Computed values

crystal, system, method, remark, thermochemical threshold Eth(0 K) [eV]
gas-phase dissociative ionization e⁻ + SiMe3(NH2) → SiMe3⁺ + NH2 + 2 e⁻, -, r2SCAN-D4//ωB97X-D3(BJ), not checked against measurements, 10.63
electron-induced loss of a singly charged chlorine cation from gas-phase SiF3Cl leaving neutral SiF3 and 2 free electrons, -, B2GP-PLYP-D3(BJ)//ωB97X-D3(BJ), not checked against measurements, 17.83
gas-phase DEA reaction CH2BrI + e⁻ → CH2Br + I⁻, -, B2GP-PLYP-D3(BJ)//ωB97X-D3(BJ), not checked against measurements, -0.81
gas-phase dissociative electron attachment e⁻ + MoCp2(NH2) → MoCp2⁻ + NH2, -, ωB97M-V//ωB97X-D3(BJ), not checked against measurements, 1.88
the gas-phase ion-pair formation e⁻ + CoCp(N2) → Co(N2)⁺ + Cp⁻ + e⁻, -, B2GP-PLYP-D3(BJ)//ωB97X-D3(BJ), not checked against measurements, 8.67
F atom elimination upon electron attachment to isolated CH2FCHF2 yielding CH2FCHF⁻ as fragments held weakly together, "parent molecule: 1,1,2-trifluoroethane", PBE0-D3(BJ)//ωB97X-D3(BJ), not checked against measurements, 3.00
gas-phase dissociative ionization e⁻ + InMe2(SiMe3) → InMe2⁺ + SiMe3 + 2 e⁻, -, PBE0-D3(BJ)//ωB97X-D3(BJ), not checked against measurements, 8.36
reaction W(OH)3(g) + e⁻ → W(OH)2(g) + OH⁻(g), -, ωB97M-V//ωB97X-D3(BJ), not checked against measurements; a ground state's spin is unsure, 2.38
EI fragmentation In(CF3)3 + e⁻ → [CF3]⁺ + In(CF3)2 + 2e⁻ (gas phase), -, PBE0-D3(BJ)//ωB97X-D3(BJ), not checked against measurements, 11.36
non-resonant production of the fragment ion pair Ga⁺ + OAc⁻ by electron impact on gaseous Ga(OAc), -, ωB97M-V//ωB97X-D3(BJ), not checked against measurements, 7.44
EI fragmentation W(CO)2(NH3) + e⁻ → [CO]⁺ + W(CO)(NH3) + 2e⁻ (gas phase), -, PBE0-D3(BJ)//ωB97X-D3(BJ), not checked against measurements, 16.57
gas-phase DEA reaction TiHF2 + e⁻ → TiHF + F⁻, -, CCSD(T)//ωB97X-D3(BJ), not checked against measurements, 3.20
the gas-phase ion-pair formation e⁻ + VO2 → VO⁺ + O⁻ + e⁻, -, ωB97M-V//ωB97X-D3(BJ), "not checked against measurements; unsure, as CCSD(T) disagrees", 11.09
gas-phase dissociative electron attachment e⁻ + SiCl2(NEtMe) → SiCl2 + NEtMe⁻, -, PBE0-D3(BJ)//ωB97X-D3(BJ), not checked against measurements, 1.81
the gas-phase dissociative electron attachment e⁻ + AlCl(OtBu) → AlCl⁻ + OtBu, -, PBE0-D3(BJ)//ωB97X-D3(BJ), not checked against measurements, 2.61
electron-induced loss of a singly charged fluorine cation from gas-phase RhF(CO)2 leaving neutral Rh(CO)2 and 2 free electrons, -, B2GP-PLYP-D3(BJ)//ωB97X-D3(BJ), not checked against measurements, 21.71
gas-phase DEA reaction CHBrI2 + e⁻ → CHI2 + Br⁻, -, ωB97M-V//ωB97X-D3(BJ), not checked against measurements, -0.78
electron-induced heterolytic cleavage SbO2(OH) → SbO(OH)⁺ + O⁻ in the gas phase, -, CCSD(T)//ωB97X-D3(BJ), not checked against measurements, 10.83
reaction TiCl(NH2)2(g) + e⁻ → TiCl(NH2)(g) + NH2⁻(g), -, PBE0-D3(BJ)//ωB97X-D3(BJ), not checked against measurements, 3.40
the gas-phase dissociative electron attachment e⁻ + SiBr(OMe) → SiBr⁻ + OCH3, -, B2GP-PLYP-D3(BJ)//ωB97X-D3(BJ), not checked against measurements, 3.46
gas-phase dissociative electron attachment e⁻ + SiMe3(OtBu) → SiMe3 + OtBu⁻, -, PBE0-D3(BJ)//ωB97X-D3(BJ), not checked against measurements, 3.11
O atom elimination from AsOCl2 upon gas-phase electron capture to leave the AsCl2⁻ anion, -, r2SCAN-D4//ωB97X-D3(BJ), not checked against measurements; a ground state's spin is unsure, 1.89
gas-phase dissociative ionization e⁻ + GaH(OMe) → GaH⁺ + OCH3 + 2 e⁻, -, r2SCAN-D4//ωB97X-D3(BJ), not checked against measurements, 10.75
electron-induced heterolytic cleavage CF3CH2OH → CF2CH2OH⁺ + F⁻ in the gas phase, "parent molecule: 2,2,2-trifluoroethanol", B2GP-PLYP-D3(BJ)//ωB97X-D3(BJ), not checked against measurements, 9.85